Calculations on NaAg5Br6 in No. 12 with r2SCAN+rVV10 yield a formation energy of -0.66 eV per atom.
Calculations on Sr2ZrSnO6 in No. 14 with r2SCAN + SOC yield a valence spin splitting of 0.00 meV, a valence spin splitting coefficient α of 0.00 eV Å, a conduction spin splitting of 0.00 meV and a conduction spin splitting coefficient α of 0.00 eV Å.
Calculations on Sc8CoAu2 in C2/m with r2SCAN yield an electrons per atom (filled shells, Sc 3d) of 1.9, a band centre from the Fermi level (filled shells, Sc 3d) of -1.36 eV, an electrons per atom (filled shells, Co 3d) of 7.9, a band centre from the Fermi level (filled shells, Co 3d) of -2.09 eV, an electrons per atom (filled shells, Au 5d) of 9.5 and a band centre from the Fermi level (filled shells, Au 5d) of -5.33 eV.
Calculations on Hf2NbSn in No. 123 with r2SCAN yield a bulk modulus of 133 GPa.
With r2SCAN, we obtain for Sc3PtIn3Sn2 in No. 189 a unscreened plasma energy of free electrons of 3.25 eV, a least unscreened plasma energy over polarisations of 2.58 eV, a lowest plasmon of 13.33 eV, a sunlight absorbed by an opaque piece of 48 %, a daylight through a 10 nm film of 22 % and a width of hyperbolic range of 0.00 eV.
Calculations on C20H20N2O6 in No. 2 with r2SCAN+rVV10 yield an energy above hull of 215 meV/atom, a cohesive energy of 5.00 eV/atom and a density of 1.55 g/cm³.
Calculations on MgTiNiRh in No. 216 with r2SCAN yield a site moments (Ti) of 0.05 μB, a site moments (Ni) of 0.29 μB and a site moments (Rh) of 0.08 μB.
With r2SCAN+U, we obtain for CaLaFeSnO6 in No. 7 an electron density of states mass of 26 m_e, an effective density of conduction states at 300 K of 3.3e+21 per cm³, a distance to the next conduction band of its spin of 0.00 eV, a hole mass of 3.0 m_e, a hole density of states mass of 4.0 m_e and an effective density of valence states at 300 K of 2e+20 per cm³.
Calculations on SrTi8S16 in No. 164 with r2SCAN+rVV10 yield a reflectance (450 nm) of 24 %, a reflectance (550 nm) of 39 %, a reflectance (633 nm) of 36 % and a reflectance (650 nm) of 36 %.
With r2SCAN, we obtain for Ag2ZrTi2S6 in No. 162 a log moment slope with log volume of 0.83 and a hydrostatic bulk modulus of 70.3 GPa.
Calculations on TlCoTc2O8 in No. 12 with r2SCAN+U yield a calculated band gap with spin-orbit coupling of 0.00 eV.
Calculations on ZnMoF5 in No. 15 with r2SCAN+U yield a mean spins with what they induce (Mo) of 3 μB.
With r2SCAN, we obtain for La6AgAu in I4/mmm an electrons per atom (filled shells, Au 5d) of 9.5 and a band centre from the Fermi level (filled shells, Au 5d) of -4.69 eV.
Calculations on BaSn2Sb2 in I4/mmm with r2SCAN+rVV10 yield an absorption of a small sphere in water (400 to 700 nm) of 12 μm²/μm³ and an absorption of a small sphere in water (700 to 1350 nm) of 4.3 μm²/μm³.
With r2SCAN, we obtain for Cs2PbHgF6 in No. 225 a distance to the next valence band of 1.41 eV.
Calculations on Rb3TlCl6 in No. 14 with r2SCAN+rVV10 yield an elastic constant (C46) of -0.8 GPa.
With r2SCAN, we obtain for WNiPt14 in No. 123 a sizes of spin moments (with spin-orbit coupling, Ni) of 1.10 μB.
With r2SCAN, we obtain for SrPt4Ag in F-43m a volume of 18.5 Å³ per atom.
With r2SCAN+rVV10, we obtain for Cu2UI8 in C2/m an electrons per atom (filled shells, Cu 3d) of 9.7, a band centre from the valence band top (filled shells, Cu 3d) of -1.74 eV, an electrons per atom (filled shells, U 6d) of 2.4, an electrons per atom (filled shells, U 5f) of 2.9, a band centre from the valence band top (filled shells, U 5f) of -0.52 eV and an electrons per atom (filled shells, I 5p) of 5.2.
With r2SCAN+rVV10, we obtain for (O2)PdF5 in No. 1 a magnetisation of 0.11 T and a spin polarisation at Fermi level of 46 %.
Calculations on LiAl2SbO6 in No. 146 with r2SCAN yield a hole mass (in the ab plane) of 4.1 m_e and a hole mass (along c) of 4.2 m_e.
With r2SCAN, we obtain for HoWO4Br in P-1 a mean Bader basin volume (Ho) of 13.6 Å³, a mean Bader basin volume (W) of 11.1 Å³, a mean Bader basin volume (O) of 15.9 Å³ and a mean Bader basin volume (Br) of 35.2 Å³.
Calculations on Cs4Ti3S14 in No. 15 with r2SCAN+rVV10 yield an electron mass (at 15° from the normal to the bc plane) of 0.75 m_e, an electron mass (at 15° from c) of 20 m_e and an electron mass (along b) of 44 m_e.
Calculations on C10H20O2 in P21 with r2SCAN+rVV10 yield a mean Bader charge (C) of 0.12 e, a mean Bader charge (H) of 0.06 e and a mean Bader charge (O) of -1.21 e.